amorphous In-Ga-Zn oxide (In:Ga:Zn = 1:3:6), In atom (bonded to 4 O; 3.65 Å from the defect) at an O vacancy with one H 4.0 Å away (charge -1; as H on metal; the missing O was bonded to 2 Ga and 2 Zn; the metals nearest to the vacant site are Ga at 1.3 Å, Zn at 1.8 Å, Zn at 2.0 Å, Zn at 3.1 Å and Ga at 3.6 Å) by r2SCAN (remark: such values missed their lab check, which had only other elements; a learned potential made the glass; metals trap two of the electrons, and in HSE06 such forms are almost never as stable as charge +1; includes a lasting rearrangement of the glass) -> quadrupole coupling C_Q of ¹¹⁵In -225 MHz, field-gradient asymmetry η 0.81
amorphous In-Ga oxide (In:Ga = 2:1), In atom (neighbours O at 2.09, 2.17, 2.18, 2.22 and 2.23 Å; H at 1.94 Å; nearest metal Ga at 3.09 Å; 1.94 Å from the defect) at an O vacancy holding two H (charge +2; as one H on metal and a hydroxyl; the missing O was bonded to 4 In; nearest metals In at 2.1 Å, In at 2.2 Å, In at 2.5 Å, In at 2.6 Å and Ga at 3.6 Å) by HSE06 on r2SCAN geometries (remark: such values missed their lab check, which had only other elements; a learned potential made the glass) -> quadrupole coupling C_Q of ¹¹⁵In 83 MHz, field-gradient asymmetry η 0.71
amorphous In-Ga-Zn oxide (In:Ga:Zn = 1:1:4), In atom (bonded to 6 O; 3.70 Å from the defect) at an O vacancy holding one H (charge +1; as H on metal; the missing O was bonded to 1 In and 3 Zn; nearest metals Zn at 1.8 Å, Zn at 1.8 Å, Zn at 2.0 Å, In at 2.4 Å and Ga at 3.6 Å) by LAK on r2SCAN geometries (remark: such values missed their lab check, which had only other elements; a learned potential made the glass) -> quadrupole coupling C_Q of ¹¹⁵In 224 MHz
amorphous In-Ga-Zn oxide (In:Ga:Zn = 1:2:1), In atom (bonded to 6 O at 2.18 to 2.39 Å), defect-free, quenched sample 8 by HSE06 on r2SCAN geometries (remark: such values missed their lab check, which had only other elements; a learned potential made the glass; the sign means little, as η is near 1) -> quadrupole coupling C_Q of ¹¹⁵In -147 MHz
a-InZnO (In:Zn = 1:5), In atom (bonded to 5 O; 3.83 Å from the defect) at an O vacancy (charge +2; the missing O was bonded to 4 Zn; nearest metals Zn at 1.9 Å, Zn at 2.2 Å, Zn at 2.5 Å, Zn at 2.5 Å and Zn at 3.3 Å) by HSE06 on r2SCAN geometries (remark: such values missed their lab check, which had only other elements; a learned potential made the glass) -> quadrupole coupling C_Q of ¹¹⁵In 378 MHz
amorphous indium gallium zinc oxide with an atomic ratio of In:Ga:Zn = 3:2:1, In atom (with a share of the trapped electrons; neighbours O at 2.09, 2.13 and 2.20 Å; nearest metal In at 2.93 Å; 4.35 Å from the defect) at an O vacancy holding one H (charge -1; as H on metal; the missing O was bonded to 2 In and 1 Ga; nearest metals Ga at 1.9 Å, In at 2.3 Å, In at 2.3 Å, In at 3.3 Å and In at 3.5 Å) by LAK on r2SCAN geometries (remark: such values missed their lab check, which had only other elements; a learned potential made the glass; it may ionize in a larger cell; metals trap two of the electrons, and in HSE06 such forms are almost never as stable as charge +1) -> quadrupole coupling C_Q of ¹¹⁵In -364 MHz, field-gradient asymmetry η 0.47
amorphous indium gallium zinc oxide with an atomic ratio of In:Ga:Zn = 10:1:1, In atom (bonded to 5 O; 3.59 Å from the defect) at an O vacancy (charge +2; the missing O was bonded to 2 In and 1 Zn; nearest metals Zn at 2.2 Å, In at 2.3 Å, In at 2.9 Å, Ga at 3.0 Å and In at 3.6 Å) by LAK on r2SCAN geometries (remark: such values missed their lab check, which had only other elements; a learned potential made the glass) -> quadrupole coupling C_Q of ¹¹⁵In -154 MHz
amorphous indium gallium zinc oxide with an atomic ratio of In:Ga:Zn = 5:1:6, In atom (bonded to 6 O; 3.63 Å from the defect) at an O vacancy holding two H (charge 0; as two H on metals; the missing O was bonded to 1 In and 2 Zn; nearest metals Zn at 1.9 Å, In at 2.1 Å, Zn at 2.1 Å, Zn at 2.8 Å and Zn at 3.0 Å) by HSE06 on r2SCAN geometries (remark: such values missed their lab check, which had only other elements; a learned potential made the glass; includes a lasting rearrangement of the glass) -> quadrupole coupling C_Q of ¹¹⁵In -107 MHz
amorphous In-Ga oxide (In:Ga = 1:5), In atom (with a share of the trapped electrons; neighbours O at 2.13, 2.20, 2.29 and 2.32 Å; nearest metal Ga at 2.86 Å; 1.69 Å from the defect) at an O vacancy (charge 0; the missing O was bonded to 1 In and 2 Ga; nearest metals Ga at 1.4 Å, In at 1.7 Å, Ga at 2.6 Å, Ga at 3.5 Å and Ga at 3.5 Å) by r2SCAN (remark: such values missed their lab check, which had only other elements; a learned potential made the glass; includes a lasting rearrangement of the glass) -> quadrupole coupling C_Q of ¹¹⁵In 376 MHz, field-gradient asymmetry η 0.17
amorphous indium gallium zinc oxide with an atomic ratio of In:Ga:Zn = 3:1:1, In atom (bonded to 5 O; to 6 O without the defect; 2.47 Å from the defect) at an O vacancy (charge +2; the missing O was bonded to 3 In and 1 Zn; nearest metals In at 2.5 Å, In at 2.6 Å, Zn at 2.7 Å, In at 2.9 Å and In at 3.4 Å) by r2SCAN (remark: such values missed their lab check, which had only other elements; a learned potential made the glass) -> quadrupole coupling C_Q of ¹¹⁵In 198 MHz, field-gradient asymmetry η 0.47
amorphous indium gallium zinc oxide with an atomic ratio of In:Ga:Zn = 1:4:1, In atom (bonded to 5 O; 3.96 Å from the defect) at an O vacancy (charge 0; the missing O was bonded to 1 In and 2 Ga; nearest metals Ga at 1.8 Å, In at 1.8 Å, Ga at 2.6 Å, Ga at 3.3 Å and Ga at 3.3 Å) by HSE06 on r2SCAN geometries (remark: such values missed their lab check, which had only other elements; a learned potential made the glass) -> quadrupole coupling C_Q of ¹¹⁵In -164 MHz
a-InZnO (In:Zn = 2:1), In atom (bonded to 5 O; to 6 O without the defect; 2.20 Å from the defect) at an O vacancy (charge 0; the missing O was bonded to 3 In and 1 Zn; nearest metals In at 1.7 Å, In at 2.2 Å, Zn at 2.3 Å, In at 2.7 Å and Zn at 3.4 Å) by r2SCAN (remark: such values missed their lab check, which had only other elements; a learned potential made the glass; it may ionize in a larger cell) -> quadrupole coupling C_Q of ¹¹⁵In 171 MHz, field-gradient asymmetry η 0.62
a-InZnO (In:Zn = 1:1), In atom (bonded to 5 O and 1 H; to 6 O without the defect; 2.25 Å from the defect) at an O vacancy with one H 3.4 Å away (charge -1; as H on metal; the missing O was bonded to 3 In and 1 Zn; the metals nearest to the vacant site are Zn at 1.6 Å, In at 1.9 Å, In at 1.9 Å, In at 2.8 Å and In at 3.4 Å) by r2SCAN (remark: such values missed their lab check, which had only other elements; a learned potential made the glass; it may ionize in a larger cell; metals trap two of the electrons, and in HSE06 such forms are almost never as stable as charge +1) -> quadrupole coupling C_Q of ¹¹⁵In -171 MHz, field-gradient asymmetry η 0.07
a-InZnO (In:Zn = 1:2), In atom (bonded to 5 O; 3.26 Å from the defect) at an O vacancy (charge +2; the missing O was bonded to 1 In and 3 Zn; nearest metals Zn at 1.6 Å, Zn at 2.2 Å, Zn at 2.2 Å, In at 3.2 Å and In at 3.3 Å) by LAK on r2SCAN geometries (remark: such values missed their lab check, which had only other elements; a learned potential made the glass; includes a lasting rearrangement of the glass) -> quadrupole coupling C_Q of ¹¹⁵In 303 MHz
amorphous In-Ga-Zn oxide (In:Ga:Zn = 4:1:1), In atom (bonded to 6 O; 3.07 Å from the defect) at interstitial H (charge -1; as H on metal; nearest metals Ga at 1.6 Å, In at 2.0 Å, In at 3.1 Å, In at 3.3 Å and In at 3.4 Å) by r2SCAN (remark: such values missed their lab check, which had only other elements; a learned potential made the glass; usually not the lowest form at this charge; includes a lasting rearrangement of the glass) -> quadrupole coupling C_Q of ¹¹⁵In 160 MHz, field-gradient asymmetry η 0.54
a-InZnO (In:Zn = 5:1), In atom (bonded to 5 O; 3.91 Å from the defect) at an O vacancy with one H 2.8 Å away (charge -1; as H on metal; the missing O was bonded to 3 In; the metals nearest to the vacant site are In at 1.5 Å, In at 1.9 Å, In at 2.3 Å, In at 2.8 Å and In at 3.4 Å) by LAK on r2SCAN geometries (remark: such values missed their lab check, which had only other elements; a learned potential made the glass; metals trap two of the electrons, and in HSE06 such forms are almost never as stable as charge +1) -> quadrupole coupling C_Q of ¹¹⁵In -143 MHz